First-principles data

| crystal | symmetry | case | theory | result |
|---|---|---|---|---|
| rhombohedral lutetium oxychloride | R-3m | temperature: 300 | r2SCAN+rVV10 | mean κ_lat at 300 K with no phonon–isotope scattering (r2SCAN phonon BTE) 12.60 W/m·K; four-phonon (4ph) share of scattering among the phonons responsible for heat transport at 300 K from the Peierls–Boltzmann equation in r2SCAN 4 %; r2SCAN BTE mean free path Λ50 at 50% thermal conductivity accumulation at 300 K 42.1 nm |
| LiSn | P2/m | - | r2SCAN | shear modulus μ 22 GPa; elastic modulus 55 GPa |
| tetragonal ordered AgHg0.5Zn0.5 | P4/mmm | - | r2SCAN | net magnetization 0.00 Bohr magnetons per atom |
| rhombohedral Ni2Po2Cl | R-3m | - | r2SCAN | minimum plasma frequency over all directions 1.09 eV; ħω_p (largest principal component) 4.23 eV; √⟨v_F²⟩ 5.05 10⁵ m/s; ρλ product 20.5 10⁻¹⁶ Ω m²; product of bulk resistivity and mean free path along the most favourable axis 14.2 10⁻¹⁶ Ω m²; highest ρλ among the transport axes 189.1 10⁻¹⁶ Ω m² |